Relaxed structures from a DFT study of these cases, among others:
- the reaction AlBr* + F* + HBr(g) → AlBr2* + HF(g) at a top Al atom (originally bonded to 6 F) on α-AlF3(01-12) at its sixfold site
- the reaction AlBr2* + F* → Al vacancy + AlFBr2(g) at a top Al atom (originally bonded to 6 F) on α-AlF3(01-12) at its sixfold site
- the reaction Al* + 3 F* → Al vacancy + AlF3(g) at a top Al atom (originally bonded to 6 F) on α-AlF3(01-12) at its sixfold site
- the reaction Al* + 3 F* + 2 HBr(g) → Al vacancy + AlFBr2(g) + 2 HF(g) at a top Al atom (originally bonded to 6 F) on α-AlF3(01-12) at its sixfold site
- the vacancy left by removing a top Al atom (originally bonded to 6 F) and 3 F on α-AlF3(01-12) at its sixfold site
- the etch reaction AlF3(s) + 2 HBr(g) → AlFBr2(g) + 2 HF(g) of bulk AlF3 (R-3c)
- gaseous AlFBr2
- the reaction AlBr* + F* + SiBr4(g) → AlBr2* + SiFBr3(g) at a top Al atom (originally bonded to 6 F) on α-AlF3(01-12) at its sixfold site

They can include metastable forms and reference structures, such as a clean host or a free molecule. Learned potentials proposed many of the starting structures, and made any amorphous part.

A slab (Al48Br2F142), relaxed in r2SCAN+rVV10 with the first 56 atoms held:
192
Lattice="13.872 0 0 0.5614 13.8607 0 0 0 30" pbc="T T F"
F 6.68 0.451 6
F 13.616 0.451 6.001
F 3.353 3.916 6
F 10.285 3.914 6.001
F 6.958 7.379 6.001
F 13.898 7.383 6
F 3.633 10.847 6
F 10.57 10.849 6
F 1.965 0.369 7.363
F 8.901 0.369 7.363
F 3.991 1.794 7.396
F 10.927 1.794 7.397
F 5.574 3.834 7.363
F 12.509 3.834 7.362
F 0.663 5.26 7.395
F 7.6 5.259 7.396
F 2.246 7.3 7.363
F 9.181 7.299 7.362
F 4.272 8.725 7.396
F 11.207 8.725 7.395
F 5.854 10.765 7.363
F 12.791 10.765 7.363
F 0.944 12.19 7.396
F 7.88 12.19 7.396
Al 0.153 0.141 7.579
Al 7.089 0.141 7.579
Al 3.762 3.606 7.579
Al 10.697 3.606 7.58
Al 0.434 7.072 7.579
Al 7.37 7.071 7.579
Al 4.042 10.536 7.579
Al 10.978 10.537 7.579
Al 3.605 0.18 7.966
Al 10.541 0.18 7.967
Al 0.277 3.646 7.966
Al 7.214 3.645 7.967
Al 3.886 7.111 7.966
Al 10.822 7.111 7.965
Al 0.559 10.576 7.966
Al 7.494 10.576 7.966
F 6.93 1.913 8.076
F 13.866 1.913 8.076
F 2.002 3.298 8.083
F 8.938 3.297 8.086
F 3.603 5.378 8.076
F 10.539 5.378 8.075
F 5.611 6.763 8.085
F 12.546 6.763 8.082
F 7.211 8.843 8.075
F 14.147 8.843 8.077
F 2.283 10.227 8.084
F 9.219 10.228 8.083
F 3.883 12.308 8.076
F 10.819 12.308 8.077
F 5.891 13.693 8.084
F 12.827 13.693 8.084
F 4.137 3.337 9.418
F 11.062 3.351 9.442
F 0.81 6.806 9.425
F 7.748 6.807 9.422
F 4.421 10.269 9.42
F 11.346 10.273 9.442
F 1.089 13.728 9.422
F 8.03 13.731 9.421
F 3.3 0.605 9.615
F 10.239 0.576 9.62
F 6.906 4.08 9.609
F 13.842 4.07 9.614
F 3.573 7.537 9.615
F 10.518 7.535 9.621
F 7.19 11.009 9.612
F 14.118 10.999 9.617
F 5.467 0.608 10.887
F 12.392 0.58 10.925
F 0.679 2.008 10.861
F 7.605 2.015 10.862
F 2.131 4.062 10.871
F 9.067 4.071 10.921
F 4.274 5.484 10.879
F 11.22 5.48 10.883
F 5.737 7.536 10.88
F 12.675 7.527 10.893
F 0.953 8.943 10.885
F 7.884 8.95 10.87
F 2.414 10.997 10.872
F 9.353 10.994 10.921
F 4.565 12.411 10.876
F 11.496 12.396 10.908
Al 0.285 0.273 11.135
Al 7.215 0.279 11.135
Al 3.877 3.742 11.133
Al 0.553 7.201 11.143
Al 7.49 7.21 11.139
Al 4.162 10.673 11.136
Al 10.822 3.744 11.19
Al 11.103 10.662 11.174
Al 3.755 0.28 11.349
Al 7.346 3.749 11.335
Al 0.702 10.672 11.349
Al 7.626 10.678 11.34
Al 10.675 0.262 11.362
Al 0.419 3.737 11.35
Al 4.024 7.212 11.35
Al 10.962 7.196 11.365
F 3.491 2.039 11.615
F 10.407 2.023 11.584
F 5.589 3.417 11.583
F 12.549 3.394 11.601
F 7.09 5.514 11.605
F 14.041 5.501 11.616
F 2.272 6.885 11.612
F 9.205 6.888 11.612
F 3.77 8.976 11.613
F 10.716 8.966 11.643
F 5.874 10.349 11.598
F 12.825 10.342 11.62
F 7.374 12.444 11.609
F 14.331 12.437 11.62
F 2.566 13.806 11.608
F 9.486 13.801 11.61
F 6.965 0.742 12.888
F 13.88 0.756 12.866
F 3.582 4.204 12.871
F 10.593 4.237 12.92
F 7.195 7.684 12.875
F 14.122 7.666 12.88
F 3.864 11.139 12.877
F 10.826 11.128 12.944
F 7.668 3.448 13.04
F 4.179 -0.001 13.06
F 0.834 3.456 13.061
F 4.414 6.945 13.07
F 11.34 6.912 13.088
F 1.113 10.41 13.066
F 7.979 10.402 13.054
F 11.55 13.749 13.115
F 11.241 2.12 13.936
F 12.952 11.046 14.35
F 2.182 0.641 14.367
F 4.309 2.141 14.401
F 5.722 4.121 14.435
F 12.716 4.063 14.428
F 0.982 5.599 14.382
F 7.85 5.605 14.36
F 2.404 7.578 14.429
F 11.561 8.993 14.439
F 4.552 9.079 14.416
F 6.012 11.044 14.448
F 8.225 12.546 14.381
F 1.246 12.554 14.432
Al 0.454 0.435 14.5
Al 7.342 0.412 14.541
Al 3.992 3.88 14.52
Al 0.666 7.331 14.525
Al 7.592 7.336 14.524
F 9.34 7.529 14.481
Al 4.265 10.812 14.528
F 9.11 0.698 14.613
Al 10.972 3.784 14.631
Al 11.23 10.693 14.586
Al 10.929 0.622 14.842
Al 3.928 0.396 14.897
F 9.242 3.523 14.9
Al 0.585 3.868 14.916
Al 7.486 3.865 14.871
Al 11.117 7.245 14.944
Al 4.167 7.326 14.915
Al 0.834 10.789 14.895
Al 7.782 10.776 14.881
F 12.664 0.156 15.013
F 9.545 10.337 14.968
F 5.718 0.052 15.097
F 7.152 2.056 15.123
F 2.383 3.536 15.095
F 3.846 5.529 15.121
F 5.962 7.01 15.096
F 12.93 6.96 15.11
F 0.516 8.988 15.111
F 7.432 8.984 15.122
F 2.636 10.491 15.103
F 4.14 12.462 15.123
F 0.329 2.055 15.15
F 10.813 5.469 15.182
Br 11.072 12.447 16.231
F 3.62 0.816 16.475
F 0.34 4.313 16.498
F 7.27 4.275 16.468
F 3.885 7.746 16.498
F 10.859 7.721 16.517
F 0.51 11.201 16.472
F 7.582 11.233 16.467
Br 11.119 2.226 16.724

A slab (Al48Br2F142), relaxed in r2SCAN+rVV10 with the first 56 atoms held:
192
Lattice="13.872 0 0 0.5614 13.8607 0 0 0 30" pbc="T T F"
F 6.68 0.451 6
F 13.616 0.451 6.001
F 3.353 3.916 6
F 10.285 3.914 6.001
F 6.958 7.379 6.001
F 13.898 7.383 6
F 3.633 10.847 6
F 10.57 10.849 6
F 1.965 0.369 7.363
F 8.901 0.369 7.363
F 3.991 1.794 7.396
F 10.927 1.794 7.397
F 5.574 3.834 7.363
F 12.509 3.834 7.362
F 0.663 5.26 7.395
F 7.6 5.259 7.396
F 2.246 7.3 7.363
F 9.181 7.299 7.362
F 4.272 8.725 7.396
F 11.207 8.725 7.395
F 5.854 10.765 7.363
F 12.791 10.765 7.363
F 0.944 12.19 7.396
F 7.88 12.19 7.396
Al 0.153 0.141 7.579
Al 7.089 0.141 7.579
Al 3.762 3.606 7.579
Al 10.697 3.606 7.58
Al 0.434 7.072 7.579
Al 7.37 7.071 7.579
Al 4.042 10.536 7.579
Al 10.978 10.537 7.579
Al 3.605 0.18 7.966
Al 10.541 0.18 7.967
Al 0.277 3.646 7.966
Al 7.214 3.645 7.967
Al 3.886 7.111 7.966
Al 10.822 7.111 7.965
Al 0.559 10.576 7.966
Al 7.494 10.576 7.966
F 6.93 1.913 8.076
F 13.866 1.913 8.076
F 2.002 3.298 8.083
F 8.938 3.297 8.086
F 3.603 5.378 8.076
F 10.539 5.378 8.075
F 5.611 6.763 8.085
F 12.546 6.763 8.082
F 7.211 8.843 8.075
F 14.147 8.843 8.077
F 2.283 10.227 8.084
F 9.219 10.228 8.083
F 3.883 12.308 8.076
F 10.819 12.308 8.077
F 5.891 13.693 8.084
F 12.827 13.693 8.084
F 4.139 3.341 9.422
F 11.076 3.337 9.425
F 0.812 6.804 9.419
F 7.748 6.805 9.418
F 4.417 10.273 9.425
F 11.368 10.265 9.411
F 1.09 13.747 9.446
F 8.018 13.753 9.442
F 3.291 0.596 9.622
F 10.255 0.605 9.618
F 6.899 4.059 9.615
F 13.828 4.057 9.614
F 3.568 7.538 9.614
F 10.504 7.525 9.613
F 7.176 10.996 9.61
F 14.121 11.002 9.616
F 9.354 10.989 10.849
F 5.455 0.603 10.888
F 12.406 0.604 10.908
F 0.662 2.01 10.941
F 7.605 2.013 10.934
F 2.122 4.064 10.856
F 9.066 4.063 10.869
F 4.269 5.487 10.882
F 11.204 5.472 10.894
F 5.732 7.539 10.869
F 12.668 7.525 10.872
F 0.95 8.947 10.874
F 7.891 8.946 10.865
F 2.409 10.993 10.892
F 4.559 12.416 10.892
F 11.519 12.409 10.896
Al 3.874 3.745 11.138
Al 10.81 3.733 11.142
Al 0.55 7.211 11.132
Al 7.484 7.213 11.133
Al 4.168 10.676 11.143
Al 11.1 10.663 11.118
Al 0.278 0.269 11.181
Al 7.204 0.272 11.192
Al 0.411 3.754 11.344
Al 7.346 3.752 11.347
Al 4.022 7.216 11.35
Al 10.954 7.202 11.347
Al 7.639 10.672 11.341
Al 3.753 0.285 11.369
Al 10.691 0.276 11.355
Al 0.696 10.671 11.351
F 3.488 2.049 11.617
F 10.432 2.035 11.621
F 5.59 3.431 11.61
F 12.529 3.425 11.614
F 7.09 5.521 11.594
F 14.029 5.517 11.6
F 2.266 6.89 11.611
F 9.2 6.885 11.611
F 3.77 8.978 11.617
F 10.709 8.964 11.599
F 5.884 10.341 11.608
F 12.815 10.338 11.604
F 7.382 12.42 11.605
F 14.317 12.43 11.624
F 2.556 13.819 11.645
F 9.507 13.78 11.581
F 10.791 11.11 12.844
F 6.86 0.667 12.923
F 3.54 4.212 12.869
F 10.497 4.163 12.896
F 7.178 7.692 12.866
F 14.109 7.684 12.867
F 3.865 11.151 12.875
F 13.826 0.68 12.965
F 4.147 0.028 13.094
F 11.171 0.065 13.099
F 0.812 3.524 13.055
F 7.762 3.546 13.051
F 4.416 6.948 13.068
F 11.339 6.91 13.064
F 1.049 10.393 13.08
F 8.055 10.393 13.052
F 9.044 0.815 13.945
F 5.701 4.188 14.324
F 11.504 9.054 14.325
F 12.624 4.061 14.391
F 0.932 5.629 14.395
F 7.868 5.656 14.408
F 2.399 7.583 14.398
F 9.337 7.586 14.42
F 4.573 9.09 14.4
F 6.036 11.054 14.373
F 1.195 12.522 14.395
F 8.227 12.544 14.356
F 2.176 0.604 14.484
F 4.279 2.177 14.456
Al 3.977 3.912 14.518
Al 0.658 7.361 14.512
Al 7.586 7.387 14.519
Al 4.297 10.827 14.519
Al 11.186 10.771 14.486
F 12.919 11.035 14.525
Al 0.458 0.412 14.613
Al 7.396 0.441 14.634
Al 10.881 3.909 14.559
F 11.094 2.139 14.678
Al 10.532 0.399 14.831
Al 0.549 3.898 14.883
Al 7.438 3.919 14.873
Al 11.104 7.343 14.895
Al 4.166 7.352 14.908
Al 0.857 10.78 14.927
Al 7.795 10.833 14.884
F 10.939 12.461 14.938
Al 3.962 0.404 14.952
F 0.306 2.115 15.033
F 7.104 2.156 14.99
F 5.734 0.086 15.143
F 2.351 3.604 15.103
F 9.243 3.636 15.122
F 3.848 5.557 15.136
F 12.902 7.025 15.081
F 5.963 7.053 15.102
F 0.528 8.991 15.136
F 7.462 9.027 15.119
F 9.588 10.438 15.103
F 2.659 10.491 15.062
F 10.8 5.552 15.159
F 4.182 12.455 15.159
Br 12.573 0.055 16.224
F 3.648 0.819 16.532
F 0.208 4.298 16.461
F 7.099 4.314 16.454
F 3.857 7.79 16.481
F 10.844 7.819 16.466
F 0.65 11.15 16.533
F 7.493 11.248 16.464
Br 8.931 0.466 16.72
